Calculated properties

crystal & symmetry & case & theory & remark & result \\
\hline
monoclinic hafnium oxide & - & W-vacancy pair (W$_\text{Hf}$–V$_\text{O}$), lowest-energy configuration for each charge state & DD-r2SCAN & its two charges lie on unlike sites or axes; not checked against measurements & acceptor level (0/−) above E$_{v}$ 5.07 eV; dε(0/-1)/dP, referenced to the VBM 31 meV/GPa; pressure coefficient of the (0/-1) transition level relative to the conduction band, as depth below the CBM -23 meV/GPa \\
gas-phase silyl group transfer between NbCl$_{5}$ and SiHCl$_{3}$ producing Nb(SiCl$_{3}$)Cl$_{4}$ and HCl & - & - & transition-state theory with Eckart tunneling on CCSD(T)//ωB97X-D3(BJ) & not checked against measurements; its basis overbinds saddles with such heavy atoms, so the barrier is probably too low & log10 k at 100 °C (high-pressure limit, k in cm³ molecule⁻¹ s⁻¹) -34.2; log10 k at 200 °C (high-pressure limit, k in cm³ molecule⁻¹ s⁻¹) -30.1; log10 k at 300 °C (high-pressure limit, k in cm³ molecule⁻¹ s⁻¹) -27.5; log10 k at 400 °C (high-pressure limit, k in cm³ molecule⁻¹ s⁻¹) -25.6 \\
gas-phase dissociation Ir(iPr-amd)(CO)⁻ → Ir(iPr-amd)⁻ (rearranged) + CO & - & iPr-amd: N,N'-diisopropylacetamidinato & ωB97M-V//ωB97X-D3(BJ) & not checked against measurements; far from the other functionals; includes a large, rough spin-orbit shift; a ground state's spin is unsure & ΔE$_{diss}$(0 K) 3.41 eV \\
the reaction Ta((CH3)3CN)(N(CH3)2)3* → Ta((CH3)3CN)(CH3NCH2)(N(CH3)2)2* + H* on N-terminated ε-TaN(10-11) & - & - & harmonic transition-state theory on RPBE//rev-vdW-DF2 & - & log10 of the forward rate coefficient in s⁻¹ at 200 °C 10.9; log10 of the forward rate coefficient in s⁻¹ at 300 °C 11.3; log10 of the forward rate coefficient in s⁻¹ at 400 °C 11.6; common logarithm of the rate constant of the back reaction in s⁻¹ per site, at 300 °C and unit coverages 1.9; log10 of the reactive sticking coefficient at 300 °C -3.3 \\
gallium nitride (GaN) & - & In-H pair (In$_\text{Ga}$–H$_\text{i}$), charge +1, Cs symmetry, local vibrational mode: the 2nd highest of 6, a bend or wag of H across its bond to N & PBEsol at r2SCAN's lattice & - & ν$_{harm}$ 886 cm⁻¹ \\
rhenium phosphide (Re$_{3}$P$_{4}$) & C2/m & relaxed using the r2SCAN functional, b the shortest axis and a the longest & PBEsol + Boltzmann transport with a constant mean free path & the same calculation in r2SCAN missed its lab check; the mean Hall coefficient's sign depends on the scattering that is assumed; so anisotropic that a polycrystal's value can lie far from the mean & ordinary Hall coefficient R$_{0}$ in the weak-field limit at 295 K, averaged over directions (negative for electron-like carriers) -1.38 ×10⁻¹⁰ m³/C \\
*SiClI$_{3}$ → *SiI$_{3}$ + *Cl on CoSi$_{2}$(111) (Si-terminated) & - & - & RPBE//rev-vdW-DF2 & - & E$_{a}$,app (from the gas-phase reactant) 1.34 eV \\
SiMe3Cl adsorbed on α-cristobalite SiO2(101) with 4.9 Si-CH3 per nm² & - & coverage 0.61 per nm², intact & RPBE-D3//r2SCAN+rVV10 & not checked against measurements & electronic adsorption energy ΔE$_{ads}$, exothermic negative -0.39 eV \\
a-Ga$_{2}$O$_{3}$ & - & O atom (bonded to 3 Ga at 1.88 to 1.90 Å), defect-free, melt-quenched sample 3 & LAK on r2SCAN geometries & such values missed their lab check; a learned potential made the glass & C_Q (e²qQ/h) of ¹⁷O 6.03 MHz \\
InCl$_{3}$/TiN(100) adsorption system with a bare substrate & - & not dissociated, surface concentration 0.86E14 cm-2 & rev-vdW-DF2 & partly dissociated, with a bond stretched by over 18% & shortest bond from adsorbate Cl to surface Ti 2.45 angstrom \\
O vacancy with 2 added F atoms near the amorphous Al$_{2}$O$_{3}$/bixbyite In$_{2}$O$_{3}$(001) interface & - & 4.7 Å from interface 1, on the bixbyite In$_{2}$O$_{3}$ side & HISS & one site in one model; not checked against measurements & energy change on passivation, with atoms drawn from or returned to molecular F$_{2}$ and the Fermi energy at the bandgap center of bixbyite-phase In$_{2}$O$_{3}$ (negative if energy is released) -5.41 eV; passivation reaction energy (negative if exothermic) from 2 HF, releasing H2 (Fermi level at mid-gap of bixbyite In2O3) 0.67 eV \\
gaseous cyclohexene & - & C atom (bonded to H and 2 C; one of 2 alike), isolated molecular species & RPBE ΔSCF on r2SCAN+rVV10 geometries & - & C 1s core ionization energy (vacuum-level reference, calibrated using one measured peak) 289.93 eV; ΔE$_{B}$(C 1s) relative to C bound to 4 H in CH$_{4}$(g) -0.92 eV \\
the aqueous cleavage of the In-O bond of In(OH)2(H2O)-OIn(OH)2(H2O) (a cluster model of In2O3) by oxalic acid & - & 3 further explicit waters, etchant at 1 mol/L, a path on which the metal first binds the new group & PBE0-D3(BJ)/SMD//B3LYP-D4 & this method missed its lab check; rough, as its top isn't a saddle; the metal has fewer neighbors than in many solids, so may react far more easily than its film; the metal may hold too few waters; ωB97M-V's barriers on metals are below measured ones; forms with a further bridge, which can be much lower, were left out & Gibbs free energy of activation ΔG‡ at 25 °C for the greatest climb from the reactants or any previously reached minimum 50.5 kJ mol⁻¹; log10 of the Eyring rate constant per bond (s⁻¹) at 25 °C and 1 M etchant 4.0 \\
ruthenium aluminide (RuAl) & Pm$\bar{3}$m & Cu diffusion by exchange with a vacancy, substituting for Al, as a complex with a vacant Al site & RPBE on r2SCAN geometries & the same calculation in r2SCAN missed its lab check; a structure wasn't relaxed in its final electronic state; an upper bound; the vacancy wasn't relaxed in its final electronic state & activation energy of diffusion at a fixed vacancy concentration 2.80 eV \\
H substituting for O in an orthorhombic Hf$_{0.5}$Zr$_{0.5}$O$_{2}$ stack between TiN(111) electrodes with 5.6 nm⁻² excess O & - & 1.2 Å from the outermost electrode layer at interface 2, site with 3 Ti + 1 Zr nearest neighbours, areal density 6.3×10¹³ cm⁻² & LAK & one site in one model; not checked against measurements & defect formation energy at the electrode Fermi level, referenced to H$_{2}$ and O$_{2}$ molecules 5.29 eV \\
CCCC on Al-terminated gamma-TiAl(110) & - & - & rev-vdW-DF2 & this method missed its lab check & formation energy referenced to gas-phase CH$_{4}$ and H$_{2}$ 5.54 eV \\
gas-phase dissociation Mo(NtBu)H2⁻ → Mo(NtBu)H⁻ + H & - & - & ωB97M-V//ωB97X-D3(BJ) & not checked against measurements; a ground state's spin is unsure & ΔE$_{diss}$(0 K) 3.02 eV \\
pristine amorphous Al$_{2}$O$_{3}$ surface & - & reaction AlCl3(NH3)* + NH3(g) → AlCl3(NH3)2* at a top Al atom (originally bonded to 3 O), lateral cell area of 1.11 nm² & RPBE//r2SCAN+rVV10 & not checked against measurements; a state may be metastable; one patch of a glass that a learned potential made & energy of reaction for ligand uptake -0.44 eV \\
rutile TiO$_{2}$ with 1 Ti replaced by La and 1 by Ta in a supercell of 16 formula units & - & lowest-energy arrangement identified, unstressed, P1, a ≤ b in the ideal rutile setting, single-domain constant-strain response at 0 K & LDA & the same calculation in r2SCAN+rVV10 missed its lab check; the rutile cell is partly reconstructed; the rutile cell can't hold a distortion that may lower it; the cell is polar, so this may be a frozen ferroelectric's response; undoped rutile TiO2 comes out much too soft & effective dielectric constant along the c axis over a ±1 MV/cm field range 194; electric polarisation induced by a 1 MV/cm field in the less polarisable sense of the c axis 15.91 μC/cm2; stored energy density at 1 MV/cm along c (stiffer field polarity) 7.80 J/cm³; P$_{ind}$ (1 MV/cm, c axis, softer polarity) 18.28 μC/cm2; capacitive energy density at a c-axis field of 1 MV/cm (dielectrically softer polarity) 9.37 J/cm³ \\
gas-phase reaction Ta2Cl10 → 2 TaCl5 & - & - & RPBE//PBE0-D3(BJ) & not checked against measurements & ΔH_298 of dissociation -26.8 kJ mol⁻¹ \\
the gas-phase reaction SbH2(OSiMe3) → SbH + SiMe3(OH) & - & - & CCSD(T)//PBE0-D3(BJ) & not checked against measurements & molar enthalpy of reaction, Δ_rH_m, at 298 K 99.8 kJ mol⁻¹ \\
loss of one O atom from adsorbed WOBr2 to the W(110) surface, leaving WBr2* and O* & - & - & rev-vdW-DF2 & - & d$_{TS}$(W-O), breaking bond 2.40 angstrom; abs(ν$_{imag}$) at the TS, rigid slab 23 cm⁻¹; q$_{ads}$(TS), net Bader charge -1.37 e; zero-point energy correction to the forward activation energy -0.01 eV \\
aqueous equilibrium [LaF5(H2O)]²⁻ ⇌ [LaF5(OH)]³⁻ + H⁺ & - & - & ωB97M-V/SMD//B3LYP-D4 with 12 explicit outer waters & this method missed its lab check; the method's mean absolute error on like measurements is 1.6 log units & −log₁₀ K$_{a}$ (T = 25 °C) 12.9; standard molar Gibbs energy of reaction at 25 °C 73.8 kJ mol⁻¹ \\
polar orthorhombic (Pca21) ZrO2 with Sc on 6.25% of the cation sites and compensating vacancies on 1.56% of the O sites & - & (111) film at +1% biaxial strain, one quasi-random Zr30Sc2O63 cell & PBEsol & not checked against measurements & lattice parameter a 5.266 angstrom; unit-cell parameter b 5.064 angstrom; unit-cell parameter c 5.103 angstrom \\
individual Sn atom on a substrate-free, vacancy-free h-BN single layer & - & as-landed position, N$_{sheet}$ = 72 with PBC & HSE06+rVV10 on r2SCAN+rVV10 geometries & - & highest occupied level relative to vacuum on the atom side -4.31 eV; lowest unoccupied eigenvalue aligned to the electrostatic vacuum potential on the atom's side -2.21 eV \\
gaseous SnMe2(OMe)2 & - & name: dimethoxodimethyltin & B2GP-PLYP-D3(BJ)//ωB97X-D3(BJ) & not checked against measurements & vertical IP 9.62 eV; adiabatic ionisation energy 8.77 eV; electron affinity (adiabatic) 0.11 eV; vertical detachment energy of the anion 1.85 eV \\
bare Mo(110) surface & - & surface Mo atom (bonded to 10 Mo, and to O of the adsorbate; 0.1 Å above the adsorbate-free surface's top heavy atom; one of 2 alike) beside intact adsorbed acetylacetone (enol), at a coverage of 0.89/nm² & r2SCAN on r2SCAN+rVV10 geometries & - & Mo Bader charge (ground state) 0.25 e; final-state Bader charge of Mo, including the core-hole charge -0.18 e; range of initial-state Mo 3d5/2 core-level shifts among like atoms (max − min) 0.12 eV \\
amorphous InGaZnO$_{4}$ with 6.9×10¹⁴ OH/cm² & - & reaction O-H* + Ru(EtCp)2 → O-Ru(EtCp)* + EtCpH (Ru(EtCp)2 = bis(ethylcyclopentadienyl)ruthenium) at a full inhibitor layer of butanethiol (bound by BuSH + OH* → C4H9S* + H2O; 5.2 per nm²), less one molecule per cell,, 1.16 nm² slab cell, gas phase at 10 Pa & transition-state theory on r2SCAN+rVV10 & not checked against measurements; a higher saddle may lie on the way; a lower path may exist; a spectator ligand has slipped on or left its metal; one patch of a glass that a learned potential made; the reference layer relaxed to a lower form; the slab has a lower form; with estimated vibrations & log10(net TOF / s⁻¹) at 150 °C, without competing reactions -44.3; log10(net TOF / s⁻¹) at 250 °C, without competing reactions -36.1; log10(net TOF / s⁻¹) at 350 °C, without competing reactions -30.6 \\
zinc-blende GaSb & F-43m & interstitial Zn & r2SCAN+rVV10 with HSE06 band edges & an unsure finite-size correction; a lower state may be missing; spin-orbit coupling matters here, and is left out; a charge may not be stable & transition level (2+/0) above E$_{v}$ 0.19 eV; transition level (2+/0) below E$_{c}$ 0.69 eV \\
In-Ga-Zn oxide (amorphous, 1:1:4 metal atomic ratio) & - & O atom (bonded to 1 In, 1 Ga and 1 Zn; 3.71 Å from the defect) at interstitial H (charge -1; as H on metal; nearest metals Zn at 1.6 Å, Zn at 1.9 Å, Zn at 2.6 Å, Zn at 2.8 Å and Zn at 2.9 Å) & HSE06 on r2SCAN geometries & such values missed their lab check; a learned potential made the glass; usually not the lowest form at this charge; includes a lasting rearrangement of the glass & C_Q (e²qQ/h) of ¹⁷O 4.77 MHz \\
gaseous POCl3⁻ & - & doublet, anion of: phosphoryl chloride & ωB97X-D3(BJ) & - & lowest Hirshfeld spin population among the chlorine atoms 0.10; highest Hirshfeld spin population among the chlorine atoms 0.26 \\
isolated TiO$_{2}$(110) slab of 13 cation layers cleaved from bulk anatase (I41/amd) & - & uncovered surfaces & r2SCAN+rVV10 & this method missed its lab check & bulk-referenced out-of-plane strain between cation planes 1 and 2 (labeled from the surface, two-face average) -41.6 %; bulk-referenced out-of-plane strain between cation planes 2 and 3 (labeled from the surface, two-face average) 24.1 %; bulk-referenced out-of-plane strain between cation planes 3 and 4 (labeled from the surface, two-face average) -14.1 %; bulk-referenced out-of-plane strain between cation planes 4 and 5 (labeled from the surface, two-face average) 8.6 %; bulk-referenced out-of-plane strain between cation planes 5 and 6 (labeled from the surface, two-face average) -4.5 %; bulk-referenced out-of-plane strain between cation planes 6 and 7 (labeled from the surface, two-face average) 1.4 % \\